Calculated properties

formula  symmetry  case  theory  remark  result
Al$_3$Ni$_2$  P$\bar{3}$m1  Mg$_{Ni}$ center, rich limits from the elemental reference phases or the onset of spontaneous vacancy formation, neglecting secondary compound phases  r2SCAN meta-GGA  not checked against measurements  heat of solution of bulk magnesium at the Ni-rich limit 2.71 eV; heat of solution of bulk magnesium at the Al-rich limit 1.11 eV
amorphous phase of In-Ga-Zn-O with 2:1:2 cation stoichiometry  -  Zn atom (bonded to 4 O at 1.98 to 2.11 Å), non-defective cell, melt-quench realization 6  LAK on r2SCAN geometries  such values missed their lab check; a learned potential made the glass  ⁶⁷Zn quadrupole coupling C_Q (eQV_zz/h) 26.6 MHz
hydroxylated monoclinic HfO2(-111), with 2.3 terminal OH and 2.3 bridging OH per nm²  -  I atom (bonded to Si; one of 2 alike) of intact adsorbed SiI4, coverage 0.76 per nm²  r2SCAN ΔSCF on r2SCAN+rVV10 geometries  its lab check passed, but had no case like this; partly dissociated, with a bond stretched by over 18%; at best metastable, as a reacted form is lower  BE(I 3d5/2) relative to E$_{vac}$ of the surface prior to adsorption (single-line experimental calibration) 624.90 eV
zinc-blende GaAs  F-43m  Si on As's site next to Si on As's site, charge -1, spin 1/2, about C2v symmetry, nucleus: Ga with 2 Si at 2.43 to 2.44 Å and 2 As at 2.46 Å, 2.43 Å from the atom with the most spin  DD-PBE0 on HSE06 geometries  probably depends on the cell's size  spin-up minus spin-down electron count in the atom's Voronoi cell 0.069 electrons
gaseous Os(C5Me5)(C11H11) (C11H11 has SMILES Cc1ccc(C)[c-]2cccc12)  -  from the solid, SG P21/c, 4 formula units in the primitive cell, packing transferred from the Ru analogue (hypothetical)  rev-vdW-DF2  -  total dipole moment μ$_{tot}$ 1.32 D; average osmium–carbon bond length 2.203 angstrom
α-Al2O3  R-3c  W on Al's site, net spin 0 μB at charge +3 and 1 μB at charge +2  DD-r2SCAN  a lower state was found  E(3+/2+) - E$_{VBM}$ 3.09 eV; E$_{CBM}$ - E(3+/2+) 7.06 eV
amorphous phase of In-Ga-Zn-O with 1:2:1 cation stoichiometry  -  O atom (neighbours Ga at 1.86 Å (which has 5 O), Ga at 1.90 Å (4 O), Zn at 2.03 Å (5 O); 2.73 Å from the defect) at interstitial H (charge -1; as H on metal; nearest metals Ga at 1.6 Å, Ga at 1.8 Å, Ga at 2.8 Å, In at 3.0 Å and Ga at 3.2 Å)  LAK on r2SCAN geometries  such values missed their lab check; a learned potential made the glass; usually not the lowest form at this charge  C_Q(¹⁷O) 4.25 MHz; asymmetry parameter η of the electric field gradient tensor 0.21
the reaction CH3CH2I* → CH3CHI* + H* on Ru(0001) precovered with 9.8 O per nm²  -  1.02 nm² cell  optB88-vdW//rev-vdW-DF2  the same calculation in rev-vdW-DF2 missed its lab check on clean surfaces' barriers; the layer rearranges into a higher form than its reference, and a lower one may exist  forward activation barrier from the adsorbed reactant 1.47 eV; reverse E$_a$ relative to isolated adsorbed products 0.75 eV